Q: What does r2SCAN-D4//ωB97X-D3(BJ) give for the gas-phase dissociative ionization e⁻ + MnBr(CO)3 → Mn(CO)3⁺ + Br + 2 e⁻ (remark: not checked against measurements)?
A: The thermochemical reaction threshold ΔE(0 K) is 11.10 eV.